ScHf2NbC4 [P2/m]
functional: PET-OMAD-S (machine-learned potential)
shear modulus (VRH average): 159.0 GPa
polycrystalline Young's modulus (Hill): 387.2 GPa
Poisson's ratio ν$_{H}$ in the Hill approximation: 0.218
longitudinal sound speed in the polycrystalline material: 6.807 km/s
isotropic aggregate V$_{S}$: 4.089 km/s
elastic Debye temperature θ$_{D}$: 590.6 K

HfMn3Ga8 [P3m1]
functional: MACE-MPA-0 (machine-learned potential)
remark: without LO-TO splitting
maximum zone-center phonon frequency (no LO-TO splitting): 305 1/cm